{"compound": "YNiIn", "space_group": "P-62m", "system": "(10-10) surface, 6.4 Å film", "method": "WC", "remark": "doubtful: it includes the strain energy of another functional's geometry", "surface formation energy [J/m²]": 1.67}
{"compound": "GaPt₂Zr₂Sb(110)", "space_group": "I4̄2d, No. 122", "system": "thickness t = 4.4 Å", "method": "PET-OMAD-S (machine-learned potential)", "surface formation energy [J/m²]": 1.65}
{"compound": "beta-FeBiO₃(001)", "space_group": "Pnma, No. 62", "system": "thickness t = 10.7 Å", "method": "GGA-PBEsol", "remark": "not the ground state", "surface formation energy [J/m²]": 0.72}
{"compound": "Ag₂LaMg(101̄0)", "space_group": "P6₃/mmc, No. 194", "system": "thickness t = 8.3 Å", "method": "r²SCAN", "surface formation energy [J/m²]": 1.09}
{"compound": "Al₂Ti(001)", "space_group": "I4₁/amd, No. 141", "system": "thickness t = 18.1 Å", "method": "EAM (force field)", "surface formation energy [J/m²]": 1.09}
{"compound": "InAlAsSb", "space_group": "Pmn21", "system": "(100) surface, 19.5 Å film", "method": "LDA", "remark": "doubtful: it includes the strain energy of another functional's geometry", "surface formation energy [J/m²]": 0.60}
{"compound": "Nb2FeGa3", "space_group": "P63/mmc", "system": "(10-10) surface, 13.1 Å film", "method": "HSE", "remark": "doubtful: it includes the strain energy of another functional's geometry", "surface formation energy [J/m²]": 1.72}
{"compound": "chalcopyrite Ga₀.₅Al₀.₅As(110)", "system": "thickness t = 14.0 Å", "method": "HISS+SOC", "remark": "doubtful: it includes the strain energy of another functional's geometry", "surface formation energy [J/m²]": 0.84}